First-principles data

polar Pca2₁ phase of ZrO2 with 12.5 cat.% La and compensating vacancies on 3.12% of O sites, epitaxially strained to the (001) plane of the polar phase at +2% biaxial strain, in its own lowest-energy orientation, single Zr28La4O62 SQS by HSE06 on r²SCAN+rVV10 geometries (remark: not checked against measurements; the best-oriented polar phase is strongly distorted) => calculated energy band gap (counting any defect levels) 5.26 eV
monoclinic (P21/c) Hf0.75Zr0.25O2 with Ti on 3.12% of the cation sites, stress-free, one quasi-random Hf23Zr8TiO64 cell by r²SCAN+rVV10 (remark: not checked against measurements) => calculated energy band gap (counting any defect levels) 3.38 eV